Simulation summary

With DFT (r2SCAN), we obtain for HfTi2C3 [Immm, orthorhombic] a states at the Fermi level of 0.13 per eV per atom.